When a neutral Pb interstitial in PbGeSi14 (space group P-42m) (32-atom cell, from the pure elements) is calculated with PBEsol, the energy of formation is 3.4 eV.